Simulation summary

ordered Ta0.5Nb0.5P (No. 44), (010) facet, 5.0 Å film / PBEsol / calculated band gap 0.00 eV
ordered InSb0.75P0.25 (No. 215) / PBE / energy of mixing from InSb and InP in the F-43m structure 34.63 meV/atom
HfSSe (No. 156), free-standing 2D crystal, 5 layers / PBE (remark: doubtful) / electron affinity 5.50 eV
HfTiGeSi3 (C2) / SevenNet-l3i5 (machine-learned potential) (remark: without LO-TO splitting) / highest zone-center phonon frequency 385 cm⁻¹
1T-TaS2 / r2SCAN / density of states within about 0.2 eV of the Fermi level 0.447 states/eV per atom / mean Fermi velocity 5.809 10⁵ m/s
CdHgZnS3 (No. 156), (11-20) facet, 6.1 Å film / LDA (remark: doubtful: it includes the strain energy of another functional's geometry) / surface energy 0.47 J/m²
BiSbSe3 (R3m) / PBE+D3(BJ) / volume 27.1 Å³ per atom
S-MgCuAl2, (001) facet, 7.0 Å film / r2SCAN / mean distance to the nearest neighbour 2.471 Å / distance between the film's outermost nuclei 6.010 Å / shortest distance between two atoms 2.404 Å
Ta2NbIr (No. 225), neutral Ir_{Nb} defect, 32-atom cell, from the pure elements / PET-MAD-S 1.6 (machine-learned potential) / formation energy -0.45 eV
In4AlAsP4 (No. 8), neutral Al_{P} defect (site 1 of 4), 30-atom cell / PBEsol / calculated widest gap near the Fermi level 0.311 eV / calculated gap between filled and empty levels 0.000 eV
Ta2Ag3W3 (No. 166) / PBE (remark: doubtful: the cell and its end members may not have kept one structure) / energy of mixing from Ta5W3 and Ag5W3 in the Im-3m structure 153.1 meV/atom
Ti2GaAs3 (No. 187), (11-20) facet, 3.6 Å film / r2SCAN / work function 5.05 eV